Q: What does DFT-r2SCAN give for amorphous SiO2/largely crystalline HfO2 with a layer of Eu oxide at 3.6×10¹⁴ cations/cm² (remark: a learned potential made the glass; this method failed its lab check)?
A: The ΔV_T is -0.260 V, the increase in total thickness (Δd) is 1.367 Å and the relative energy per cation (crystalline oxide = 0) is -0.229 eV.

Q: What does DFT-r2SCAN give for amorphous SiO2/largely crystalline HfO2 with a layer of Ti-Sr oxide containing 75% Ti and 25% Sr (remark: a learned potential made the glass)?
A: The ΔV_T is -0.443 V, the increase in total thickness (Δd) is 2.456 Å and the relative energy per cation (crystalline oxide = 0) is -0.286 eV.

Q: What does DFT-r2SCAN give for amorphous SiO2/largely crystalline HfO2 with an oxide layer of 75% Mo and 25% La (remark: a learned potential made the glass)?
A: The ΔV_T is -0.326 V, the increase in total thickness (Δd) is 4.061 Å and the relative energy per cation (crystalline oxide = 0) is -0.384 eV.

Task: estimate the DFT-r2SCAN result for amorphous SiO2/largely crystalline HfO2 with a layer of Ce-Dy oxide containing 75% Ce and 25% Dy (remark: a learned potential made the glass).
Answer: ΔV_T -0.391 V, increase in total thickness (Δd) 2.899 Å and relative energy per cation (crystalline oxide = 0) 0.386 eV

Q: What does DFT-r2SCAN give for an a-SiO2/mostly crystalline HfO2 interface with a 50/50 Mg/Sc mixed-oxide layer at 10.9×10¹⁴ cations per cm² (remark: a learned potential made the glass; this method failed its lab check)?
A: The ΔV_T is -0.558 V, the increase in total thickness (Δd) is 2.678 Å and the relative energy per cation (crystalline oxide = 0) is 0.165 eV.

Task: estimate the DFT-r2SCAN result for amorphous SiO2/largely crystalline HfO2 with a layer of In-Ta oxide containing 75% In and 25% Ta (remark: a learned potential made the glass).
Answer: ΔV_T -0.159 V, increase in total thickness (Δd) 2.647 Å and relative energy per cation (crystalline oxide = 0) 0.359 eV

Q: What does DFT-r2SCAN give for amorphous SiO2/largely crystalline HfO2 with an oxide layer of 50% Al and 50% Sn (remark: a learned potential made the glass)?
A: The ΔV_T is 0.034 V, the increase in total thickness (Δd) is 2.370 Å and the relative energy per cation (crystalline oxide = 0) is 0.635 eV.

Q: What does DFT-r2SCAN give for amorphous SiO2/largely crystalline HfO2 with an oxide layer of 75% Lu and 25% Ho (remark: a learned potential made the glass)?
A: The ΔV_T is -0.136 V, the increase in total thickness (Δd) is 2.443 Å and the relative energy per cation (crystalline oxide = 0) is 0.123 eV.